{"compound": "a-InZnO (In:Zn = 1:1)", "system": "nearest metal to an H on metal at an O vacancy holding one H (charge -1; with two electrons trapped on metals)", "method": "LAK on r2SCAN geometries", "remark": "such values missed their lab check, which had only other elements; a learned potential made the glass; most sites may ionize in a larger cell; some sites aren't minima in HSE06; most sites are probably less stable than at charge +1", "size of the quadrupole coupling C_Q of ¹¹⁵In (mean over 5 sites where that is In) [MHz]": 251, "size of the quadrupole coupling C_Q of ¹¹⁵In (lowest of 5 sites where that is In) [MHz]": 132, "size of the quadrupole coupling C_Q of ¹¹⁵In (highest of 5 sites where that is In) [MHz]": 490, "scatter (1σ) of the size of the quadrupole coupling C_Q of ¹¹⁵In (over 5 sites where that is In) [MHz]": 141}
{"compound": "low-density non-crystalline InGaZnO4 (mass density 5.53 g/cm³)", "system": "metal with a share of the trapped electrons at an O vacancy (charge 0)", "method": "LAK on r2SCAN geometries", "remark": "such values missed their lab check, which had only other elements; a learned potential made the glass; some sites may ionize in a larger cell; some sites include a lasting rearrangement of the glass", "size of the quadrupole coupling C_Q of ¹¹⁵In (mean over the 3 sites where it's bonded to 5 O) [MHz]": 230}
{"compound": "a-In–Ga–Zn–O with cation ratio In:Ga:Zn = 10:1:1", "system": "metal with a share of the trapped electrons at interstitial H (charge -1; with two electrons trapped on metals)", "method": "HSE06 on r2SCAN geometries", "remark": "such values missed their lab check, which had only other elements; a learned potential made the glass; most sites may ionize in a larger cell; some sites aren't minima in HSE06; most sites include a lasting rearrangement of the glass; most sites are probably less stable than at charge +1", "size of the quadrupole coupling C_Q of ¹¹⁵In (mean over the 7 sites where it's bonded to 5 O) [MHz]": 207}
{"compound": "a-In–Ga–Zn–O with cation ratio In:Ga:Zn = 3:2:1", "system": "nearest metal to an H on metal at an O vacancy holding one H (charge -1; with two electrons trapped on metals)", "method": "HSE06 on r2SCAN geometries", "remark": "such values missed their lab check, which had only other elements; a learned potential made the glass; most sites may ionize in a larger cell; some sites include a lasting rearrangement of the glass; most sites are probably less stable than at charge +1", "size of the quadrupole coupling C_Q of ¹¹⁵In (mean over 12 sites where that is In) [MHz]": 281, "size of the quadrupole coupling C_Q of ¹¹⁵In (lowest of 12 sites where that is In) [MHz]": 62, "size of the quadrupole coupling C_Q of ¹¹⁵In (highest of 12 sites where that is In) [MHz]": 544, "scatter (1σ) of the size of the quadrupole coupling C_Q of ¹¹⁵In (over 12 sites where that is In) [MHz]": 159, "size of the quadrupole coupling C_Q of ¹¹⁵In (mean over the 9 sites where it's bonded to 4 O and 1 H) [MHz]": 321, "size of the quadrupole coupling C_Q of ¹¹⁵In (mean over the 3 sites where it's bonded to 5 O and 1 H) [MHz]": 160}
{"compound": "amorphous In-Zn oxide (In:Zn = 1:2)", "system": "metal with a share of the trapped electrons at interstitial H (charge -1; with two electrons trapped on metals)", "method": "r2SCAN meta-GGA", "remark": "such values missed their lab check, which had only other elements; a learned potential made the glass; most sites may ionize in a larger cell; most sites include a lasting rearrangement of the glass; most sites are probably less stable than at charge +1", "size of the quadrupole coupling C_Q of ¹¹⁵In (mean over 32 sites where that is In) [MHz]": 274, "size of the quadrupole coupling C_Q of ¹¹⁵In (lowest of 32 sites where that is In) [MHz]": 103, "size of the quadrupole coupling C_Q of ¹¹⁵In (highest of 32 sites where that is In) [MHz]": 501, "scatter (1σ) of the size of the quadrupole coupling C_Q of ¹¹⁵In (over 32 sites where that is In) [MHz]": 100, "size of the quadrupole coupling C_Q of ¹¹⁵In (mean over the 12 sites where it's bonded to 3 O) [MHz]": 341, "size of the quadrupole coupling C_Q of ¹¹⁵In (mean over the 16 sites where it's bonded to 4 O) [MHz]": 258}
{"compound": "amorphous In-Ga-Zn oxide (In:Ga:Zn = 5:1:3)", "system": "nearest metal to an H on metal at interstitial H (charge -1)", "method": "HSE06 on r2SCAN geometries", "remark": "such values missed their lab check, which had only other elements; a learned potential made the glass; some sites include a lasting rearrangement of the glass; most sites probably have a lower form", "size of the quadrupole coupling C_Q of ¹¹⁵In (mean over 13 sites where that is In) [MHz]": 230, "size of the quadrupole coupling C_Q of ¹¹⁵In (lowest of 13 sites where that is In) [MHz]": 121, "size of the quadrupole coupling C_Q of ¹¹⁵In (highest of 13 sites where that is In) [MHz]": 379, "scatter (1σ) of the size of the quadrupole coupling C_Q of ¹¹⁵In (over 13 sites where that is In) [MHz]": 87, "size of the quadrupole coupling C_Q of ¹¹⁵In (mean over the 3 sites where it's bonded to 4 O and 1 H) [MHz]": 238, "size of the quadrupole coupling C_Q of ¹¹⁵In (mean over the 8 sites where it's bonded to 5 O and 1 H) [MHz]": 229}
{"compound": "amorphous In-Ga oxide (In:Ga = 1:5)", "system": "metal with a share of the trapped electrons at an O vacancy (charge 0)", "method": "LAK on r2SCAN geometries", "remark": "such values missed their lab check, which had only other elements; a learned potential made the glass; some sites include a lasting rearrangement of the glass", "size of the quadrupole coupling C_Q of ¹¹⁵In (mean over 11 sites where that is In) [MHz]": 300, "size of the quadrupole coupling C_Q of ¹¹⁵In (lowest of 11 sites where that is In) [MHz]": 199, "size of the quadrupole coupling C_Q of ¹¹⁵In (highest of 11 sites where that is In) [MHz]": 404, "scatter (1σ) of the size of the quadrupole coupling C_Q of ¹¹⁵In (over 11 sites where that is In) [MHz]": 66, "size of the quadrupole coupling C_Q of ¹¹⁵In (mean over the 7 sites where it's bonded to 4 O) [MHz]": 300, "size of the quadrupole coupling C_Q of ¹¹⁵In (mean over the 3 sites where it's bonded to 5 O) [MHz]": 296}
{"compound": "amorphous-phase In2O3", "system": "metal with a share of the trapped electrons at an O vacancy holding one H (charge -1; with two electrons trapped on metals)", "method": "LAK on r2SCAN geometries", "remark": "such values missed their lab check, which had only other elements; a learned potential made the glass; most sites may ionize in a larger cell; some sites aren't minima in HSE06; some sites include a lasting rearrangement of the glass; most sites are probably less stable than at charge +1", "size of the quadrupole coupling C_Q of ¹¹⁵In (mean over the 5 sites where it's bonded to 5 O) [MHz]": 179}
{"compound": "a-InZnO (In:Zn = 2:1)", "system": "nearest metal to an H on metal at an O vacancy holding one H (charge +1)", "method": "HSE06 on r2SCAN geometries", "remark": "such values missed their lab check, which had only other elements; a learned potential made the glass; some sites aren't minima in HSE06; some sites include a lasting rearrangement of the glass", "size of the quadrupole coupling C_Q of ¹¹⁵In (mean over 17 sites where that is In) [MHz]": 213, "size of the quadrupole coupling C_Q of ¹¹⁵In (lowest of 17 sites where that is In) [MHz]": 122, "size of the quadrupole coupling C_Q of ¹¹⁵In (highest of 17 sites where that is In) [MHz]": 366, "scatter (1σ) of the size of the quadrupole coupling C_Q of ¹¹⁵In (over 17 sites where that is In) [MHz]": 61, "size of the quadrupole coupling C_Q of ¹¹⁵In (mean over the 12 sites where it's bonded to 4 O and 1 H) [MHz]": 204, "size of the quadrupole coupling C_Q of ¹¹⁵In (mean over the 5 sites where it's bonded to 5 O and 1 H) [MHz]": 235}
{"compound": "a-In–Ga–Zn–O with cation ratio In:Ga:Zn = 3:1:1", "system": "metal with a share of the trapped electrons at an O vacancy (charge 0)", "method": "LAK on r2SCAN geometries", "remark": "such values missed their lab check, which had only other elements; a learned potential made the glass; some sites may ionize in a larger cell; some sites aren't minima in HSE06; some sites include a lasting rearrangement of the glass", "size of the quadrupole coupling C_Q of ¹¹⁵In (mean over 39 sites where that is In) [MHz]": 232, "size of the quadrupole coupling C_Q of ¹¹⁵In (lowest of 39 sites where that is In) [MHz]": 95, "size of the quadrupole coupling C_Q of ¹¹⁵In (highest of 39 sites where that is In) [MHz]": 525, "scatter (1σ) of the size of the quadrupole coupling C_Q of ¹¹⁵In (over 39 sites where that is In) [MHz]": 97, "size of the quadrupole coupling C_Q of ¹¹⁵In (mean over the 6 sites where it's bonded to 3 O) [MHz]": 313, "size of the quadrupole coupling C_Q of ¹¹⁵In (mean over the 24 sites where it's bonded to 4 O) [MHz]": 229}